formula  space group  system  functional  calculated VBM–CBM gap [eV]
trigonal Ba3La6CoCu2  No. 162  P-31m configuration, 67% heteroatomic pairs  PBEsol  0.00